Calculated properties

| formula | system | method | remark | E_ads for reactive adsorption from the gas phase (negative if exothermic) [eV] |
|---|---|---|---|---|
| MoF6 adsorbed on bare wurtzite-phase ZnO(10-10) | coverage 0.75 per nm², reacted: split into MoOF5 (with O from the surface, on Zn) and F (on Zn), 1 Mo-F bond opened | rev-vdW-DF2//r²SCAN+rVV10 | not checked against measurements; other products may be lower | -2.49 |